When the (110) surface of zinc-blende HgSe [F-43m] (4.3 Å film) is calculated with PBEsol+D3, the electron affinity χ is 4.00 eV.